1. reaction FeCl(CO)3(g) + e⁻ → FeCl(CO)2(g) + CO⁺(g) + 2e⁻: PBE0-D3(BJ)//ωB97X-D3(BJ) (remark: not checked against measurements; a ground state's spin is unsure) E_th (thermochemical, 0 K) 14.71 eV
2. gas-phase dissociative ionization e⁻ + SiI(NMe2)3 → Si(NMe2)3⁺ + I + 2 e⁻: PBE0-D3(BJ)//ωB97X-D3(BJ) (remark: not checked against measurements) E_th (thermochemical, 0 K) 8.54 eV